With HSE, we obtain for Ga on In's site next to interstitial O in bixbyite In2O3 (space group Ia-3) (charge +1, spin 1/2, on the In site with 6 O at a mean 2.19 Å, about C1 symmetry, nucleus: In with 6 O at 2.09 to 2.23 Å, 3.17 Å from the atom with the most spin) (remark: the isotropic part lacks core polarization) an isotropic ¹¹⁵In hyperfine coupling a of -21.0 MHz and an axial ¹¹⁵In hyperfine coupling b (A∥ = a + 2b) of 0.83 MHz.
Calculations on the reaction 1/2 S2(g) → S(surface) on clean W(110) surface after uptake of 7.1 S atoms/nm² (surface area of 0.85 nm² per cell) with rev-vdW-DF2//r²SCAN+rVV10 (remark: r2SCAN+rVV10 missed its lab check) yield a mean reaction energy (from zero up to this coverage) of -3.67 eV and a mean reaction energy (from 4.7 per nm² up to this coverage) of -3.37 eV.
With GGA-PBEsol, we obtain for the band of the symmetric C-H stretch of CH3 bonded to Si (2 modes per cell) at the reacting site after the step O-H* + O-SiMe2(NMe2)* → (O)2SiMe2* + HNMe2 (earlier: SiMe2(NMe2)2 binds at O-H and loses NMe2 as HNMe2) on hydroxylated α-Al2O3(0001) surface with 15.3 bridging OH groups per nm² (in-plane cell area of 1.4 nm²) (remark: such values missed their lab check in r2SCAN+rVV10; the product may have lower forms) a harmonic wavenumber (intensity-weighted mean) of 2950 cm-1.
Calculations on a H interstitial complexed with Cd substituting for Ga in hexagonal GaN (charge 0, atom: Cd with 4 N at 2.16 to 2.36 Å, part of the defect) with r²SCAN ΔSCF (remark: such values missed their lab check, which had only other elements) yield a core-level Cd 3d binding-energy shift (relative to Cd on Ga's site at charge -1) of 1.01 eV, an initial-state part of the Cd 3d shift (relative to Cd on Ga's site at charge -1) of 0.93 eV and a final-state (screening) part of the Cd 3d shift (relative to Cd on Ga's site at charge -1) of 0.08 eV.
Calculations on a shorted capacitor of polar (Pca21) Hf0.5Zr0.5O2 (001) between RuAl(110) electrodes (8 cation planes thick, ordered alloy, CsCl-type RuAl strained to fit the film, abrupt single-domain model, polarization counted from cubic fluorite, with 1/2 F added for each outermost cation at its top interface, polarized away from the top interface) with spin-polarized r²SCAN+rVV10 on geometries relaxed without spin (remark: the same calculation in HSE06 missed its lab check) yield an electron barrier (interface that the polarization points away from) of 1.52 eV, an electron barrier (interface that the polarization points toward) of 1.72 eV, a hole barrier (interface that the polarization points away from) of 3.09 eV and a hole barrier (interface that the polarization points toward) of 2.90 eV.
Calculations on an α-In2Se3-type In2S3 bilayer with AcBbA BcCaB stacking and the fourfold-coordinated cations of both layers next to the interface (at 1 GPa vertical pressure, sites listed from the bottom up, capitals for anions) with HSE06 on r²SCAN+rVV10 geometries (remark: not checked against measurements; a layer's own planes slip at some shifts, so it may keep its form only by symmetry) yield a calculated band gap of 1.84 eV.
Calculations on an S atom (in SH; bonded to H, and to 2 La of the surface; accepting an H bond from O) of the adsorbed product of the step OH* + H2S → SH* + H2O on La2O3(0001) (hexagonal, hydroxylated, 10.0 OH/nm²) (adsorbed at a surface density of 0.83 × 10¹⁴ per cm²) with r²SCAN+rVV10 (remark: one of several forms of this termination; the surface is metastable, as it has a lower form; the product may have lower forms) yield a bond length S-H of 1.34 Å, a shortest bond length S-La (to the surface) of 3.09 Å, a longest bond length S-La (to the surface) of 3.19 Å, a hydrogen-bond length from H to its acceptor (accepted from O) of 2.46 Å and a height above the adsorbate-free surface's top heavy atom of 0.8 Å.
With CCSD(T)//ωB97X-D3(BJ), we obtain for dissociative electron ionisation of an isolated Sn(O2CH)2 molecule into Sn(O2CH)⁺, neutral O2CH and 2 outgoing electrons (remark: not checked against measurements) a thermochemical threshold energy at 0 K of 11.29 eV.
With r²SCAN on HSE06 geometries, we obtain for Zr substituting for Al complexed with O substituting for N in wurtzite AlN (space group No. 186) (charge +1, spin 1/2, about Cs symmetry, nucleus: Zr with 4 N at 2.04 to 2.69 Å and 1 O at 2.20 Å, part of the defect and with the most spin) (remark: hardly checked against measurements for such a metal; the orbital term is left out, and may be large; the isotropic part lacks core polarization; in a test radical the isotropic part was over 25% off the all-electron value) an axial ⁹¹Zr hyperfine coupling b (A∥ = a + 2b) of 19.0 MHz.
With rev-vdW-DF2, we obtain for the band of the bend of PH bonded to two In and P (the lower in wavenumber of 2 such; 4 modes per cell) on InP(100)-(2×2), ending in P dimers with one H each (in-plane cell area of 1.4 nm²) (remark: not checked against measurements) an infrared intensity (per cell, field normal to the surface) of 0.0 km/mol.
Calculations on a Ga vacancy complexed with O substituting for As in zinc blende GaAs (space group No. 216) (charge -2, C3v symmetry, local vibrational mode: the only one, 2-fold degenerate) with PBEsol at r²SCAN's lattice (remark: the cell may be too small) yield a harmonic wavenumber (64-site cell, one k-point) of 388 cm-1.
Calculations on an O atom (bonded to 3 Al at 1.73 to 1.90 Å; 2.8 Å from the defect's centre; 3.5 Å into the amorphous Al2O3 from the electrode's outer plane) at interstitial O (1.7 Å into the amorphous Al2O3 from the electrode's outer plane) in a stack of TiN(001)/amorphous Al2O3/TiN(001) with an excess of 5.2 O atoms nm⁻² with r²SCAN ΔSCF (remark: atoms' shifts narrowly missed their lab check; one small model of the interface; the stack has a lower, rebuilt form; includes a wider rearrangement of the stack; atoms move off their sites; the oxide's binding energies are probably too high) yield a core-level O 1s binding energy (from the Fermi level, calibrated to one measured line) of 530.51 eV.
Calculations on an In atom (bonded to 5 O; to 6 O without the defect; 3.72 Å from the defect) at an O vacancy with one H 2.0 Å away (charge -1; as H on metal; the missing O was bonded to 3 In; the metals nearest to the vacant site are In at 1.7 Å, In at 1.7 Å, In at 2.2 Å, Ga at 3.6 Å and Ga at 3.6 Å) in In-Ga-Zn oxide (amorphous, 3:1:2 metal atomic ratio) with r²SCAN (remark: not checked against measurements; a learned potential made the glass; metals trap two of the electrons, and in HSE06 such forms are almost never as stable as charge +1; without the cell's charged background, about 0.2 eV higher per unit of positive charge; with the core hole its sign may differ) yield an initial-state In 1s binding-energy shift (relative to its element's mean in the defect-free film) of 0.12 eV and an initial-state In 1s binding-energy shift (relative to the same atom without the defect) of -0.07 eV.
Calculations on the reaction Ti(CH3CH(CH3)O)4* → Ti(CH3CH(CH3)O)3* + CH3CH(CH3)O* on Si-terminated C54-TiSi2(111) precovered with 3.3 N(CH3)2 per nm² (in-plane cell area 1.82 nm²) with rev-vdW-DF2 (remark: this method missed its lab check on clean surfaces' barriers; only an estimate, as no saddle converged; it binds differently on the clean surface) yield an energy of the transition state less that on the clean surface, both relative to the gas of 1.67 eV.
With PBEsol on r²SCAN geometries, we obtain for Ca migration by the vacancy mechanism in WC (space group P-6m2) (on W's site, paired with a vacancy of W) (remark: not checked against measurements; may not be converged with the cell's size) a solute-vacancy binding energy (positive if they attract) of 1.54 eV.
With TASK on r²SCAN+rVV10 geometries, we obtain for a shorted FeCAP made of (001)-oriented Pca21 HfO2 and (111)-oriented, titanium-terminated TiN electrodes (8 cation planes thick, rock-salt TiN strained to fit the film, abrupt single-domain model, polarization counted from cubic fluorite, with 1/2 O removed for each outermost cation at its top interface, polarized away from the top interface) (remark: the same calculation in HSE06 missed its lab check) an electron barrier (interface that the polarization points away from) of 1.66 eV, an electron barrier (interface that the polarization points toward) of 1.63 eV, a hole barrier (interface that the polarization points away from) of 4.18 eV and a hole barrier (interface that the polarization points toward) of 4.21 eV.